First-principles data

clean Si(111)-2×2 with adatoms, band of the antisymmetric deformation of SnH3 bonded to Si (2 modes per cell) at the reacting site after the step SnH4(g) → SnH3* + H* (at an adatom and the nearest rest atom (bare Si and bare Si)), 1.5 nm² cell by r²SCAN+rVV10 (remark: not checked against measurements; this method's intensities are noisy on Si and Ge, and weak ones by twofold or more; the product may have lower forms) => out-of-plane IR intensity per cell 0.1 km/mol
a-SiO2 (4.1 OH/nm²), band of the rock of CH2 bonded to C and N (mixed with the rock of CH3 bonded to C; the lower in wavenumber of 2 such; 3 modes per cell) at the reacting site after the step O-H* + Hf(NEtMe)4 → O-Hf(NEtMe)3* + HNEtMe, 1.5 nm² supercell by r²SCAN+rVV10 (remark: not checked against measurements; one small patch, and a learned potential made the glass; the product may have lower forms) => out-of-plane IR intensity per cell 3.4 km/mol